DFT results

Formula & Symmetry & Case & Theory & Remark & VBM depth below vacuum [eV] \\
\hline
Ge1 S1 Se1 Sn1 & Pm & 2D sheet, 1-layer & HSE06@PBE & doubtful & 5.23 \\